First-principles data

| Crystal | Case | Functional | Remark | Result |
|---|---|---|---|---|
| the reaction CH2CNCH* + O* → CHCNCH* + OH* on Ir(111) | - | harmonic transition-state theory on r²SCAN+rVV10//rev-vdW-DF2 | the same calculation in rev-vdW-DF2 missed its lab check on barriers | log10 of the forward rate constant in s⁻¹ at 200 °C, per site at unit coverages 1.3; log10 of the forward rate constant in s⁻¹ at 300 °C, per site at unit coverages 3.3; log10 of the forward rate constant in s⁻¹ at 400 °C, per site at unit coverages 4.8; log10 of the reverse rate constant in s⁻¹ at 300 °C, per site at unit coverages 2.8 |
| antiparallel bilayer of H-MoTe2 sliding from AbA BaB to AbA CbC stacking | sites lettered from the bottom, anions in capitals | rev-vdW-DF2 | not checked against measurements | lattice parameter fixed to that of the isolated monolayer 3.523 Å |
| a-InZnO (In:Zn = 1:1) | O atom (neighbours Zn at 1.90 Å (which has 4 O), Zn at 1.99 Å (4 O), Zn at 2.01 Å (4 O), Zn at 2.05 Å (4 O); 2.31 Å from the defect) at interstitial H (charge -1; as H on metal; nearest metals Zn at 1.8 Å, In at 1.9 Å, Zn at 2.0 Å, Zn at 3.0 Å and In at 3.1 Å) | LAK ΔSCF on r²SCAN geometries | not checked against measurements; a learned potential made the glass; it may ionize in a larger cell; usually not the lowest form at this charge; without the cell's charged background, about 0.2 eV higher per unit of positive charge | ΔBE(O 1s) relative to the O mean in the defect-free film -0.32 eV |
| HBr adsorbed on hydroxylated wurtzite ZnO(0001) with 5.6 bridging OH per nm² | coverage 0.92 per nm², reacted: split into Br (on Zn) and H (on O), 1 Br-H bond opened | RPBE-D3//r²SCAN+rVV10 | not checked against measurements; the slab has an unscreened polarization field; other products may be lower | ΔE_ads, reactive, from the gas phase (exothermic < 0) -2.47 eV |
| Mo(CO)2(NO) adsorbed on the Mo(321) surface | - | rev-vdW-DF2 | some starts fell apart, so it may be short-lived | minimum Mo(ads)-Mo(surf) bond distance 2.62 Å; d(C_ads–Mo_surf), shortest 2.24 Å; d(O_ads–Mo_surf), shortest 2.09 Å; d(N_ads–Mo_surf), shortest 2.09 Å; d_max(Mo-C) within the adsorbate 2.15 Å; d_max(C-O) within the adsorbate 1.41 Å |
| dried a-SiO2 with strained, exposed Si sites and 1.4 free OH/nm² | reaction HfCl4 → HfCl3* + Cl* at a full inhibitor layer of aniline (bound by aniline → C6H6N* + H*; 1.4 per nm²), less one molecule per cell,, 1.45 nm² cell | HSE06-D3(BJ)//r²SCAN+rVV10 | not checked against measurements; one patch of a glass that a learned potential made; the slab has a lower form | ΔE_TS (vs. separated reactants) -0.98 eV; activation energy E_a referenced to the adsorbed state 0.53 eV; TS energy on the inhibited surface relative to that on the uninhibited surface, each at its best site 0.11 eV; E(adsorbed products) − E(separated reactants) -3.56 eV |
| γ-CuTi-type ZrAg | r2SCAN structure | r²SCAN + Boltzmann transport with a constant relaxation time | this method missed its lab check on Hall coefficients for a constant mean free path; a component's sign depends on the scattering that is assumed | low-field ordinary Hall constant at 295 K for a field applied along the a direction (positive if hole-like) 1.04 ×10⁻¹⁰ m³/C; initial slope dρ_H/dB of the ordinary Hall resistivity at 295 K for B ∥ c (negative if electron-like) 1.02 ×10⁻¹⁰ m³/C; ordinary Hall coefficient R_0 in the weak-field limit at 295 K, averaged over directions (negative for electron-like carriers) 1.03 ×10⁻¹⁰ m³/C |
| first transition state in the aqueous cleavage of the Si-O bond of Si(OH)3-OAl(OH)2(H2O) (a cluster model of a silicate of Al) by HF2⁻ | 3 further explicit waters, etchant at 1 mol/L, associative path; at this point: Si-F forms and H transfer | ωB97M-V/SMD//B3LYP-D4 | - | Wiberg bond index of the Si–O bond to the leaving group 0.77; IAO-derived charge of the silicon center 1.91 e; IAO charge on the leaving O -1.07 e; forming-bond Si–F Wiberg index 0.22 |